Formula, Symmetry, System, Method, γ_surf [J/m2], experiment
Mo, Im-3m, "(001) surface, 9.4 Å film", r2SCAN, 3.4, Mo (Im-3m): mean surface energy = 1.96 J/m² (at melting point)